NaAlI₄ (sodium tetraiodoaluminate), freestanding sheet; DFT-HSE06; EA: 3.81 eV
BiSbSe₂Te, freestanding sheet, +1% in-plane biaxial strain; DFT-PBEsol; EA: 4.89 eV
InS (indium monosulfide), freestanding sheet, uniaxially strained in-plane by +1.6%, normal to a shortest lattice vector; DFT-HSE06; EA: 4.37 eV
GaS (gallium(II) sulfide), freestanding sheet; optB88-vdW; EA: 4.06 eV
ordered W₀.₅Mo₀.₅SSe, freestanding sheet; DFT (LDA); EA: 4.19 eV
ordered W₀.₅Mo₀.₅Te₂, freestanding sheet, uniaxial Δa/a0 = +6%, with a the shortest lattice vector; vdW-DF-cx; EA: 4.18 eV
ZrSSe, freestanding sheet; DFT-PBE (remark: doubtful); EA: 5.58 eV
ordered In₀.₅Ga₀.₅Se, freestanding sheet, +1% in-plane biaxial strain; DFT-PBEsol (remark: doubtful); EA: 4.52 eV
ordered As₂S₁.₅Se₁.₅, freestanding sheet; DFT-PBE; EA: 4.81 eV
GeSb₂Se₂Te₂, freestanding sheet, +1.5% in-plane biaxial strain; HSE06@PBE (remark: doubtful: the step to a band edge, which was taken from another method's bands, may not hold here); EA: 5.25 eV
MoSeTe, freestanding sheet, uniaxial Δa/a0 = +1.5%, with a the shortest lattice vector; DFT-PBE (remark: doubtful); EA: 3.59 eV
InGaS2, sheet; HSE03 (remark: doubtful); EA: 3.79 eV